Simulation summary

Electrons in Cu2ZnSiSe4 (space group Pmn21) was studied in r2SCAN+SOC, where its S at carrier concentration 1e+18 cm⁻³ and T = 900 K equals -408 μV/K, its S at carrier concentration 1e+19 cm⁻³ and T = 900 K equals -228 μV/K and its S at carrier concentration 1e+20 cm⁻³ and T = 900 K equals -125 μV/K.
Within r2SCAN+SOC, electrons in TeSe3O9 (space group Cc) is found to have a S at carrier concentration 1e+18 cm⁻³ and T = 900 K of -727 μV/K, a S at carrier concentration 1e+19 cm⁻³ and T = 900 K of -529 μV/K, a S at carrier concentration 1e+20 cm⁻³ and T = 900 K of -330 μV/K and a S at carrier concentration 1e+21 cm⁻³ and T = 900 K of -131 μV/K.
Positive charge carriers (holes) in Na<sub>3</sub>Sn<sub>2</sub>ClF<sub>6</sub> (space group R-3c) was studied in r2SCAN+SOC, where its S at carrier concentration 1e+18 cm⁻³ and T = 900 K equals 771 μV/K, its S at carrier concentration 1e+19 cm⁻³ and T = 900 K equals 573 μV/K, its S at carrier concentration 1e+20 cm⁻³ and T = 900 K equals 374 μV/K and its S at carrier concentration 1e+21 cm⁻³ and T = 900 K equals 174 μV/K.
Within HSE06+SOC, n-type carriers in AlF<sub>3</sub> (aluminium fluoride) (space group Im-3) is found to have a S at carrier concentration 1e+18 cm⁻³ and T = 900 K of -559 μV/K, a S at carrier concentration 1e+19 cm⁻³ and T = 900 K of -362 μV/K and a S at carrier concentration 1e+20 cm⁻³ and T = 900 K of -176 μV/K.
Within r2SCAN+SOC, positive charge carriers (holes) in HfZr<sub>2</sub>N<sub>4</sub> (space group Cmcm) (remark: The undoped crystal's own electrons and holes change the coefficient by 10 μV/K or more up to 10¹⁸ per cm³ at 300 K, up to 10¹⁹ at 600 K and up to 10²⁰ at 900 K, and the second set's often at heavier doping and lower temperature too. Those values, of which some even have their sign reversed, hang on the gap, and on giving electrons and holes the same relaxation time. r2SCAN usually makes a gap too narrow. HSE06 gives these bands a gap of 0.71 eV) is found to have a S at carrier concentration 1e+18 cm⁻³ and T = 900 K of -47 μV/K, a S at carrier concentration 1e+19 cm⁻³ and T = 900 K of 2 μV/K, a S at carrier concentration 1e+20 cm⁻³ and T = 900 K of 228 μV/K and a S at carrier concentration 1e+21 cm⁻³ and T = 900 K of 124 μV/K.
Positive charge carriers (holes) in CsOH (cesium hydroxide) (space group Pnma) was studied in HSE06+SOC, where its S at carrier concentration 1e+18 cm⁻³ and T = 900 K equals 903 μV/K, its S at carrier concentration 1e+19 cm⁻³ and T = 900 K equals 705 μV/K, its S at carrier concentration 1e+20 cm⁻³ and T = 900 K equals 506 μV/K and its S at carrier concentration 1e+21 cm⁻³ and T = 900 K equals 308 μV/K.
N-type carriers in CaRhF<sub>5</sub> (space group C2/c) was studied in r2SCAN+SOC (remark: The undoped crystal's own electrons and holes change the coefficient by 10 μV/K or more up to 10¹⁸ per cm³ at 900 K, and the second set's often at heavier doping and lower temperature too. Those values hang on the gap, and on giving electrons and holes the same relaxation time. r2SCAN usually makes a gap too narrow. HSE06 gives these bands a gap of 3.11 eV), where its S at carrier concentration 1e+18 cm⁻³ and T = 900 K equals -715 μV/K, its S at carrier concentration 1e+19 cm⁻³ and T = 900 K equals -594 μV/K, its S at carrier concentration 1e+20 cm⁻³ and T = 900 K equals -396 μV/K and its S at carrier concentration 1e+21 cm⁻³ and T = 900 K equals -194 μV/K.
Within HSE06+SOC, n-type carriers in SrAgAsO<sub>4</sub> (space group Cmcm) is found to have a S at carrier concentration 1e+18 cm⁻³ and T = 900 K of -515 μV/K, a S at carrier concentration 1e+19 cm⁻³ and T = 900 K of -319 μV/K and a S at carrier concentration 1e+20 cm⁻³ and T = 900 K of -141 μV/K.
Positive charge carriers (holes) in CuScZrS<sub>4</sub> (space group Imma) was studied in r2SCAN+SOC (remark: The undoped crystal's own electrons and holes change the coefficient by 10 μV/K or more up to 10¹⁹ per cm³ at 300 K, up to 10²⁰ at 600 K and up to 10²⁰ at 900 K, and the second set's often at heavier doping and lower temperature too. Those values, of which some even have their sign reversed, hang on the gap, and on giving electrons and holes the same relaxation time. r2SCAN usually makes a gap too narrow. HSE06 gives these bands a gap of 0.74 eV), where its S at carrier concentration 1e+18 cm⁻³ and T = 900 K equals -10 μV/K, its S at carrier concentration 1e+19 cm⁻³ and T = 900 K equals 18 μV/K, its S at carrier concentration 1e+20 cm⁻³ and T = 900 K equals 195 μV/K and its S at carrier concentration 1e+21 cm⁻³ and T = 900 K equals 127 μV/K.
Within r2SCAN+SOC, electrons in Cs2Cd(SeO3)2 (space group R-3m) is found to have a S at carrier concentration 1e+18 cm⁻³ and T = 900 K of -615 μV/K, a S at carrier concentration 1e+19 cm⁻³ and T = 900 K of -418 μV/K, a S at carrier concentration 1e+20 cm⁻³ and T = 900 K of -225 μV/K and a S at carrier concentration 1e+21 cm⁻³ and T = 900 K of -66 μV/K.
N-type carriers in AuIrSe<sub>2</sub> (space group R-3m) was studied in HSE06+SOC, where its S at carrier concentration 1e+18 cm⁻³ and T = 900 K equals -668 μV/K, its S at carrier concentration 1e+19 cm⁻³ and T = 900 K equals -471 μV/K, its S at carrier concentration 1e+20 cm⁻³ and T = 900 K equals -277 μV/K and its S at carrier concentration 1e+21 cm⁻³ and T = 900 K equals -119 μV/K.
Within HSE06+SOC, n-type carriers in ordered Ga<sub>0.5</sub>Al<sub>1.5</sub>O<sub>3</sub> (space group P-1) is found to have a S at carrier concentration 1e+18 cm⁻³ and T = 900 K of -510 μV/K, a S at carrier concentration 1e+19 cm⁻³ and T = 900 K of -314 μV/K and a S at carrier concentration 1e+20 cm⁻³ and T = 900 K of -137 μV/K.
Within HSE06+SOC, n-type carriers in BaMg<sub>2</sub>Si<sub>2</sub>O<sub>7</sub> (space group C2/c) is found to have a S at carrier concentration 1e+18 cm⁻³ and T = 900 K of -528 μV/K, a S at carrier concentration 1e+19 cm⁻³ and T = 900 K of -331 μV/K and a S at carrier concentration 1e+20 cm⁻³ and T = 900 K of -151 μV/K.
Positive charge carriers (holes) in Ba<sub>2</sub>SnTe<sub>2</sub>S<sub>2</sub> (space group P2<sub>1</sub>/m) was studied in r2SCAN+SOC (remark: The undoped crystal's own electrons and holes change the coefficient by 10 μV/K or more up to 10¹⁸ per cm³ at 900 K, and the second set's often at heavier doping and lower temperature too. Those values hang on the gap, and on giving electrons and holes the same relaxation time. r2SCAN usually makes a gap too narrow. HSE06 gives these bands a gap of 1.30 eV), where its S at carrier concentration 1e+18 cm⁻³ and T = 900 K equals 487 μV/K, its S at carrier concentration 1e+19 cm⁻³ and T = 900 K equals 395 μV/K, its S at carrier concentration 1e+20 cm⁻³ and T = 900 K equals 209 μV/K and its S at carrier concentration 1e+21 cm⁻³ and T = 900 K equals 68 μV/K.
Within HSE06+SOC, n-type carriers in SnO (tin monoxide) (space group Pca2<sub>1</sub>) is found to have a S at carrier concentration 1e+18 cm⁻³ and T = 900 K of -684 μV/K, a S at carrier concentration 1e+19 cm⁻³ and T = 900 K of -486 μV/K, a S at carrier concentration 1e+20 cm⁻³ and T = 900 K of -294 μV/K and a S at carrier concentration 1e+21 cm⁻³ and T = 900 K of -136 μV/K.
N-type carriers in CaMg<sub>2</sub>CrN<sub>4</sub> (space group Pmn2<sub>1</sub>) was studied in r2SCAN+SOC, where its S at carrier concentration 1e+18 cm⁻³ and T = 900 K equals -823 μV/K, its S at carrier concentration 1e+19 cm⁻³ and T = 900 K equals -624 μV/K, its S at carrier concentration 1e+20 cm⁻³ and T = 900 K equals -426 μV/K and its S at carrier concentration 1e+21 cm⁻³ and T = 900 K equals -228 μV/K.
N-type carriers in Cd<sub>2</sub>UO<sub>5</sub> (space group C2/c) was studied in r2SCAN+SOC (remark: The electrons are so heavy that they may hop rather than move in bands, which the calculation assumes), where its S at carrier concentration 1e+18 cm⁻³ and T = 900 K equals -817 μV/K, its S at carrier concentration 1e+19 cm⁻³ and T = 900 K equals -628 μV/K, its S at carrier concentration 1e+20 cm⁻³ and T = 900 K equals -429 μV/K and its S at carrier concentration 1e+21 cm⁻³ and T = 900 K equals -226 μV/K.
Within HSE06+SOC, electrons in C7H9N2NaO6 (space group P-1) (remark: The electrons are so heavy that they may hop rather than move in bands, which the calculation assumes) is found to have a S at carrier concentration 1e+18 cm⁻³ and T = 900 K of -819 μV/K, a S at carrier concentration 1e+19 cm⁻³ and T = 900 K of -621 μV/K, a S at carrier concentration 1e+20 cm⁻³ and T = 900 K of -422 μV/K and a S at carrier concentration 1e+21 cm⁻³ and T = 900 K of -225 μV/K.
Within HSE06+SOC, n-type carriers in BaIn<sub>2</sub>O<sub>4</sub> (space group P2<sub>1</sub>/m) is found to have a S at carrier concentration 1e+18 cm⁻³ and T = 900 K of -498 μV/K, a S at carrier concentration 1e+19 cm⁻³ and T = 900 K of -302 μV/K and a S at carrier concentration 1e+20 cm⁻³ and T = 900 K of -128 μV/K.
N-type carriers in ordered Hg<sub>0.75</sub>Cd<sub>0.25</sub>Se (space group Pmn2<sub>1</sub>) was studied in HSE06+SOC, where its S at carrier concentration 1e+18 cm⁻³ and T = 900 K equals -133 μV/K and its S at carrier concentration 1e+19 cm⁻³ and T = 900 K equals -106 μV/K.
Within HSE06+SOC, electrons in K3MoO3(PO4) (space group C2/m) (remark: The electrons are so heavy that they may hop rather than move in bands, which the calculation assumes) is found to have a S at carrier concentration 1e+18 cm⁻³ and T = 900 K of -774 μV/K, a S at carrier concentration 1e+19 cm⁻³ and T = 900 K of -576 μV/K, a S at carrier concentration 1e+20 cm⁻³ and T = 900 K of -377 μV/K and a S at carrier concentration 1e+21 cm⁻³ and T = 900 K of -175 μV/K.
Within HSE06+SOC, positive charge carriers (holes) in KGeON (space group Pca2<sub>1</sub>) is found to have a S at carrier concentration 1e+18 cm⁻³ and T = 900 K of 793 μV/K, a S at carrier concentration 1e+19 cm⁻³ and T = 900 K of 594 μV/K, a S at carrier concentration 1e+20 cm⁻³ and T = 900 K of 397 μV/K and a S at carrier concentration 1e+21 cm⁻³ and T = 900 K of 205 μV/K.
Within HSE06+SOC, positive charge carriers (holes) in BaSr<sub>5</sub>Te<sub>6</sub> (space group C2/m) is found to have a S at carrier concentration 1e+18 cm⁻³ and T = 900 K of 612 μV/K, a S at carrier concentration 1e+19 cm⁻³ and T = 900 K of 414 μV/K, a S at carrier concentration 1e+20 cm⁻³ and T = 900 K of 224 μV/K and a S at carrier concentration 1e+21 cm⁻³ and T = 900 K of 78 μV/K.
Within r2SCAN+SOC, positive charge carriers (holes) in Pb<sub>2</sub>(C<sub>2</sub>O<sub>4</sub>)Cl<sub>2</sub> (space group C2/m) is found to have a S at carrier concentration 1e+18 cm⁻³ and T = 900 K of 825 μV/K, a S at carrier concentration 1e+19 cm⁻³ and T = 900 K of 627 μV/K, a S at carrier concentration 1e+20 cm⁻³ and T = 900 K of 428 μV/K and a S at carrier concentration 1e+21 cm⁻³ and T = 900 K of 230 μV/K.
Within HSE06+SOC, positive charge carriers (holes) in ordered In<sub>0.75</sub>Al<sub>0.25</sub>Sb (space group P-43m) is found to have a S at carrier concentration 1e+18 cm⁻³ and T = 900 K of 338 μV/K, a S at carrier concentration 1e+19 cm⁻³ and T = 900 K of 374 μV/K, a S at carrier concentration 1e+20 cm⁻³ and T = 900 K of 194 μV/K and a S at carrier concentration 1e+21 cm⁻³ and T = 900 K of 79 μV/K.
Electrons in YB2C2 (space group P4/mbm) was studied in r2SCAN+SOC (remark: The undoped crystal's own electrons and holes change the coefficient by 10 μV/K or more up to 10²⁰ per cm³ at 300 K, up to 10²¹ at 600 K and up to 10²¹ at 900 K, and the second set's often at heavier doping and lower temperature too. Those values hang on the overlap, and on giving electrons and holes the same relaxation time. r2SCAN can close a real gap. HSE06 gives these bands no gap), where its S at carrier concentration 1e+18 cm⁻³ and T = 900 K equals -13 μV/K, its S at carrier concentration 1e+19 cm⁻³ and T = 900 K equals -13 μV/K, its S at carrier concentration 1e+20 cm⁻³ and T = 900 K equals -13 μV/K and its S at carrier concentration 1e+21 cm⁻³ and T = 900 K equals -12 μV/K.
N-type carriers in LiClO<sub>4</sub> (lithium perchlorate) (space group Pnma) was studied in HSE06+SOC, where its S at carrier concentration 1e+18 cm⁻³ and T = 900 K equals -610 μV/K, its S at carrier concentration 1e+19 cm⁻³ and T = 900 K equals -412 μV/K, its S at carrier concentration 1e+20 cm⁻³ and T = 900 K equals -222 μV/K and its S at carrier concentration 1e+21 cm⁻³ and T = 900 K equals -81 μV/K.
Within HSE06+SOC, n-type carriers in C<sub>4</sub>H<sub>14</sub>F<sub>5</sub>InN<sub>2</sub> (space group Ibam) is found to have a S at carrier concentration 1e+18 cm⁻³ and T = 900 K of -684 μV/K, a S at carrier concentration 1e+19 cm⁻³ and T = 900 K of -486 μV/K, a S at carrier concentration 1e+20 cm⁻³ and T = 900 K of -289 μV/K and a S at carrier concentration 1e+21 cm⁻³ and T = 900 K of -105 μV/K.
Electrons in the conduction band of monoclinic TbMoO₄Cl (space group C2/m) was studied in HSE, where its S at carrier concentration 1e+18 cm⁻³ and T = 900 K equals -677 μV/K, its S at carrier concentration 1e+19 cm⁻³ and T = 900 K equals -478 μV/K, its S at carrier concentration 1e+20 cm⁻³ and T = 900 K equals -283 μV/K and its S at carrier concentration 1e+21 cm⁻³ and T = 900 K equals -111 μV/K.
N-type carriers in CdAs<sub>2</sub> (cadmium diarsenide) (space group I4<sub>1</sub>22) was studied in r2SCAN+SOC (remark: The undoped crystal's own electrons and holes change the coefficient by 10 μV/K or more up to 10¹⁸ per cm³ at 900 K, and the second set's often at heavier doping and lower temperature too. Those values hang on the gap, and on giving electrons and holes the same relaxation time. r2SCAN usually makes a gap too narrow. HSE06 gives these bands a gap of 0.93 eV), where its S at carrier concentration 1e+18 cm⁻³ and T = 900 K equals -337 μV/K, its S at carrier concentration 1e+19 cm⁻³ and T = 900 K equals -320 μV/K and its S at carrier concentration 1e+20 cm⁻³ and T = 900 K equals -150 μV/K.
Positive charge carriers (holes) in MgGa<sub>2</sub>TiO<sub>6</sub> (space group R3) was studied in HSE06+SOC, where its S at carrier concentration 1e+18 cm⁻³ and T = 900 K equals 884 μV/K, its S at carrier concentration 1e+19 cm⁻³ and T = 900 K equals 686 μV/K, its S at carrier concentration 1e+20 cm⁻³ and T = 900 K equals 488 μV/K and its S at carrier concentration 1e+21 cm⁻³ and T = 900 K equals 291 μV/K.
N-type carriers in Ba<sub>2</sub>DyBiO<sub>6</sub> (space group Fm-3m) was studied in r2SCAN+SOC, where its S at carrier concentration 1e+18 cm⁻³ and T = 900 K equals -652 μV/K, its S at carrier concentration 1e+19 cm⁻³ and T = 900 K equals -454 μV/K, its S at carrier concentration 1e+20 cm⁻³ and T = 900 K equals -261 μV/K and its S at carrier concentration 1e+21 cm⁻³ and T = 900 K equals -98 μV/K.